Computed values

* non-crystalline InGaZnO4, O atom (bonded to 1 In and 2 Zn; 3.50 Å from the defect) at an O vacancy (charge +2; the missing O was bonded to 2 In and 1 Zn; nearest metals Zn at 2.0 Å, In at 2.1 Å, In at 2.3 Å, Zn at 2.7 Å and Zn at 3.1 Å): LAK on r2SCAN geometries (remark: such values missed their lab check; a learned potential made the glass) ¹⁷O quadrupolar coupling constant C_Q 3.94 MHz